Computed values

## the gas-phase dissociative ionization e⁻ + Pt(CO)2(PMe3) → Pt(CO)(PMe3)⁺ + CO + 2 e⁻
B2GP-PLYP-D3(BJ)//ωB97X-D3(BJ) results
remark: not checked against measurements
thermodynamic threshold energy at 0 K: 8.63 eV